Calculated properties

Cs3Bi2Br9 perovskite / r2SCAN shifted to the HSE06 gap + spin-orbit coupling / calculated absorption onset relative to the band gap 0.16 eV / photon energy at which the direct absorption coefficient reaches 10 μm⁻¹ 2.62 eV / optical absorption coefficient for vertical transitions at a wavelength of 589 nm 0.00 per μm / limiting efficiency of a 0.5-micrometre-thick solar cell based on the direct absorption spectrum 12.9 %
BaPtO3 in C2/m / r²SCAN / shear modulus μ 31.1 GPa / E-modulus 83.0 GPa / Poisson coefficient 0.34 / density 8.20 g/cc / bulk modulus B 77.8 GPa / universal anisotropy factor AU 3.8
Cs2SnAsH in P21/m, Mössbauer hyperfine parameters of 119Sn / r2SCAN+rVV10 / Sn Mössbauer isomer shift with respect to CaSnO3 or SnO2 2.20 mm/s / Sn quadrupole splitting 1.47 mm/s / electric field gradient Vzz at Sn -17.7 ×10²¹ V/m² / electric field gradient asymmetry η at the tin nucleus 0.12
Hf3Zr3CrBi2 in P-62m / r²SCAN / magnetization 0.15 T / spin polarization at the Fermi level 21 %
Sc4RhAg in F-43m / r²SCAN / V/N 20.6 Å3/atom
K3NaIr2O9 in P63/mmc / r²SCAN / abs(m_spin) on Ir (SOC) 0.56 μ_B
RbYGeS3 in P21/m / r2SCAN+rVV10 / b-axis electron effective mass 0.18 m0 / electron effective mass at 12° from the a axis 5.0 m0 / effective electron mass at 12° to the ab-plane normal 19 m0
Ba8AgAu5 in I-4 / r²SCAN / formation enthalpy -0.61 eV/atom
Mg14ZnMnO16 in P4/mmm / r2SCAN+U / electric field gradient Vzz at Zn 0.011 ×10²¹ V/m² / electric field gradient asymmetry η at the zinc nucleus 0.07 / modulus of the zinc nuclear quadrupole coupling e²Qq/h 0.033 MHz / highest pure quadrupole resonance frequency of zinc 0.010 MHz / electric field gradient Vzz at Mn -1.89 ×10²¹ V/m² / electric field gradient asymmetry η at the manganese nucleus 0.00
EuRuOsP2 in I-4m2 / r²SCAN / ε″ (interband, 0.5 eV) 30 / ε″ (interband, 0.75 eV) 29 / ε″ (interband, 1 eV) 19 / ε″ (interband, 1.25 eV) 14 / ε″ (interband, 1.5 eV) 16 / ε″ (interband, 2 eV) 13
CaSb2F12 in C2 / r2SCAN+rVV10 / effective electron mass at 6° to the ab-plane normal 0.81 m0 / electron effective mass at 6° from the a axis 0.87 m0 / b-axis electron effective mass 0.88 m0
La2Ni2SbAs in P-6m2 / r²SCAN / worst-axis ρ0λ 76.0 ×10⁻¹⁶ Ω m²